## In4CdAs4S (R3m, no. 160), S vacancy
DD-RSH-CAM results
remark: further charges may be stable
transition level above valence band (+2/0): 0.17 eV
transition level below conduction band (+2/0): 0.38 eV

## IrFe7 (I4/mmm, no. 139), recoil-free γ-ray resonance absorption by iridium-193
DFT-r2SCAN results
quadrupole splitting (Ir): -0.04 mm/s
field gradient Vzz (Ir): -0.29 ×10²¹ V/m²
field gradient's asymmetry (Ir): 0.00

## AlAu4Cu (Cmmm, no. 65)
DFT-r2SCAN results
field gradient's asymmetry (Al): 0.26

## Hf3RhIr2 (P4/mmm)
DFT-r2SCAN results
field gradient Vzz (Ir): -9.80 ×10²¹ V/m²
field gradient's asymmetry (Ir): 0.00
quadrupole coupling size (Ir): 193 MHz
highest NQR line (Ir): 96.7 MHz